Computed values

1. GaMe3 adsorbed on AlN(0001), with OH on three in four of the top Al atoms and H2O on the rest, adsorbed as the whole molecule, 1.00 per square nanometre: RPBE-D3//r2SCAN+rVV10 (remark: not checked against measurements; the slab has an unscreened polarization field; the surface is metastable, as it has a lower form; a bond of the surface opens) adsorption energy (negative if bound) -0.56 eV